HSEsol run on SnZnTe2, sheet (remark: doubtful) finished: E_vac − E_CBM = 4.6 eV
DFT-PBE run on Ba2F2IBr [P4mm], superlattice with a 1 + 1 repeat finished: static dielectric constant = 10
DFT-PBEsol run on B2 LiMg [Pm-3m] finished: average DOS within approximately ±0.4 eV of the Fermi level = 0.408 states/eV per atom
rev-vdW-DF2 run on SnSe2, free-standing 2D crystal, parallel bilayer, Se-on-Sn stacking finished: E_vac − E_CBM = 5.7 eV
DFT-PBE run on Ta3Sb [Pm-3n] finished: average DOS within approximately ±0.4 eV of the Fermi level = 0.475 states/eV per atom
MACE-MPA-0 (machine-learned potential) run on La6LuSc [Pmm2], 3 + 3 superlattice finished: E_form = 0.0 eV atom⁻¹
DFT-PBEsol run on In6As4SbP [P3m1], superlattice with a 2 + 2 repeat finished: theoretical density = 5.486 g/cm^3, average nearest-neighbour interatomic distance = 2.630 Å, lattice parameter a = 4.333 Å, c = 42.49 Å, mean Sb–neighbor distance (4 nearest neighbors) = 2.760 Å, mean P–neighbor distance (4 nearest neighbors) = 2.599 Å
DFT-PBE run on Co3SiGe [P-6m2], 1 + 1 superlattice finished: net magnetization = 0.4 μB/atom
DFT-PBEsol run on L10 PdNi, superlattice with a 1 + 1 repeat finished: net magnetization = 0.5 μB/atom
SevenNet-l3i5 (machine-learned potential) run on ScSrSi4 [I-4m2] finished: E_form = -0.3 eV atom⁻¹
DFT-HSE06 run on ordered HgSe0.5Te0.5 [P3m1] finished: computed bandgap energy = 0.0 eV
DFT (LDA) run on ZrClF [P63/mmc] finished: E_form = -2.1 eV atom⁻¹